Crystal & Symmetry & System & Functional & Remark & Result \\
\hline
cubic CoLi$_7$ & Fm$\bar{3}$m, #225 & - & PBEsol & not the ground state & ΔH$_f$ 0.22 eV per atom \\
tetragonal V$_2$PdAuNi$_8$ & P$\bar{4}$m2, #115 & - & MACE-MPA-0 (machine-learned potential) & - & compression modulus 212 GPa \\
orthorhombic CoPtNi$_2$Si$_4$ & Amm2, #38 & Amm2 ordered phase, 60% dissimilar pairs & SG4 & - & mean density of states in a window of roughly ±0.4 eV centred on E$_F$ 0.397 states/eV per atom; E − E(I4mm order, 100% unlike pairs) 0.011 meV/atom \\
orthorhombic KAlSTe & I2$_1$2$_1$2$_1$, #24 & - & HSE06 & - & effective mass of electrons 0.29 m_e \\